First-principles data

clean (10-10) surface of GaN, reaction Ga(CH3)3(g) → Ga(CH3)2* + CH3* (dissociative adsorption; Ga(CH3)2 goes to the N atom and CH3 to the Ga atom) at two bonded surface atoms (bare Ga and bare N), 1.32 nm² cell by r²SCAN+rVV10 (remark: this method missed its lab check on barriers; no saddle was found; the barrier from the intact adsorbed state is unknown) => reaction barrier referenced to the starting point of the path 0.00 eV
AlN(0001) with 75% of the surface Al atoms bearing NH2 and 25% bearing NH3, reaction N-H* + Ru(cymene)(chd) → N-Ru(chd)(cymene·H)* (Ru(cymene)(chd) = (1,3-cyclohexadiene)(p-cymene)ruthenium), 1.00 nm² cell by optB88-vdW//r²SCAN+rVV10 (remark: r2SCAN+rVV10 missed its lab check on barriers; a lower path may exist; crowded by its periodic images; the polar slab has an unscreened field) => Ea from the adsorbed state 2.51 eV, ΔETS (vs. separated reactants) 1.38 eV